DFT results

C2 Ge3 Pb3 [Cm, No. 8] was studied in r2SCAN+SOC, where its theoretical band gap equals 0.00 eV.
Within HISS, Mg2 Pd1 Sc2 [I4/mmm, No. 139] is found to have a theoretical band gap of 0.00 eV.
Within HSE03, Au1 Ge2 Ni1 Y1 [I-4m2, No. 119] is found to have a theoretical band gap of 0.00 eV.
Ag2 Au3 Ba1 [P6/mmm, No. 191] was studied in HSE06, where its theoretical band gap equals 0.00 eV.
Within r2SCAN+D3(BJ), ordered W0.5Mo0.5Se0.25S1.75 [P1, No. 1] is found to have a theoretical band gap of 1.05 eV.
B1 Mg3 N3 [P4/mmm, No. 123] (+2.4% uniaxial strain along [110]) was studied in HSE06, where its theoretical band gap equals 1.21 eV.
CdZn3Se3Te [P3m1] was studied in HSE06, where its theoretical band gap equals 0.72 eV.
Within r2SCAN+rVV10, Co1 Ga3 Ni2 [P4/mmm, No. 123] (at 2 GPa) is found to have a theoretical band gap of 0.00 eV.